GGA-PBEsol predicts that orthorhombic CoMnNi2 (#47) (+0.5% biaxial strain in the (010) plane) has a density of states N(E) averaged over approximately EF ± 0.4 eV of 1.275 states/eV per atom, a maximum spin magnetic moment on a single atom of 2.872 μB, an E_strain of 0.383 meV/atom and a half-trace of the in-plane stress tensor (compression negative) of 1.241 GPa.

GGA-PBE predicts that orthorhombic AsNi2P (#38) (Amm2 order with 39% unlike pairs) has a density of states N(E) averaged over approximately EF ± 0.4 eV of 0.528 states/eV per atom.

GGA-PBEsol gives orthorhombic MoN3W2 (#38) a density of states N(E) averaged over approximately EF ± 0.4 eV of 0.517 states/eV per atom and a relative energy vs. the Imm2 ordering with 50% heteroatomic pairs of 0.425 meV/atom.

PBE+D3(BJ) gives orthorhombic lanthanum diantimonide (#64) (remark: doubtful) a density of states N(E) averaged over approximately EF ± 0.4 eV of 0.387 states/eV per atom.

GGA-PBE predicts that InSb (Cmcm) has a density of states N(E) averaged over approximately EF ± 0.4 eV of 0.415 states/eV per atom.

RPBE gives hexagonal Cu3Sb4V2 (#194) (-2.25% uniaxial strain along [1-100], other dimensions held) a density of states N(E) averaged over approximately EF ± 0.4 eV of 0.487 states/eV per atom, an E_strain of 5.230 meV/atom and a uniaxial stress σ (positive in tension) of -3.882 GPa.

GGA-PBEsol predicts that monoclinic Co3Ni2Si10 (#12) (+1% uniaxial strain along [001]) has a density of states N(E) averaged over approximately EF ± 0.4 eV of 0.216 states/eV per atom, an E_strain of 1.114 meV/atom and a uniaxial stress σ (positive in tension) of 2.833 GPa.

LDA gives simple cubic silicon (at 10 GPa) a density of states N(E) averaged over approximately EF ± 0.4 eV of 0.411 states/eV per atom.

GGA-PBEsol predicts that hexagonal C12CdMg (#191) (at 10 GPa) (remark: doubtful) has a density of states N(E) averaged over approximately EF ± 0.4 eV of 0.153 states/eV per atom.

r2SCAN+rVV10 predicts that orthorhombic IrNbO8Ru2 (#35) (+2% uniaxial strain along [001]) has a density of states N(E) averaged over approximately EF ± 0.4 eV of 0.444 states/eV per atom.

r2SCAN+rVV10 predicts that RuIrO4 (P-421m) (+3% biaxial strain in the (110) plane, other dimensions held) has a density of states N(E) averaged over approximately EF ± 0.4 eV of 0.496 states/eV per atom.

GGA-PBEsol gives Ti2Ta3NbN6 (P-6m2) a density of states N(E) averaged over approximately EF ± 0.4 eV of 0.340 states/eV per atom.